DFT results

| formula | space group | theory | remark | onset of direct absorption at 1 per μm [eV] | computed onset above band gap [eV] | onset of direct absorption at 10 per μm [eV] | direct absorption at 589 nm [per μm] | efficiency of an ideal solar cell 0.5 μm thick by direct absorption [%] |
|---|---|---|---|---|---|---|---|---|
| LuYO2(O2) | Cm | r²SCAN shifted to the HSE06 gap | - | 5.99 | 0.14 | 6.36 | 0.00 | 0.0 |
| KNdS4Si | P2_1 | r²SCAN+rVV10 shifted to the HSE06 gap | 4f levels left out | 3.70 | 0.11 | 4.38 | 0.00 | 0.4 |
| F7Na3Th | Cm | r²SCAN shifted to the HSE06 gap | - | 8.40 | 0.35 | 9.34 | 0.00 | 0.0 |
| C4H5N2O3P | P21/c | r²SCAN+rVV10 shifted to the HSE06 gap | - | 4.40 | 0.20 | 5.25 | 0.00 | 0.0 |
| F2Fe2OS2Sr2 | I4/mmm | r²SCAN shifted to the HSE06 gap | - | 3.25 | 0.23 | 3.31 | 0.00 | 2.1 |
| AsF8H2K | C2/m | r²SCAN shifted to the HSE06 gap | - | 8.73 | 0.43 | 9.05 | 0.00 | 0.0 |
| K2O8PbZr3 | R3m | r²SCAN shifted to the HSE06 gap with spin–orbit coupling | - | 4.79 | 0.13 | 4.91 | 0.00 | 0.0 |
| As4Bi6CaO20 | P-1 | r²SCAN shifted to the HSE06 gap with spin–orbit coupling | - | 4.35 | 0.08 | 4.55 | 0.00 | 0.0 |